First-principles data

AlAgRuTa in I$\bar{4}$m2, tetragonal by PET-OMat-S (machine-learned potential) -> V/N 16.0 Å³/atom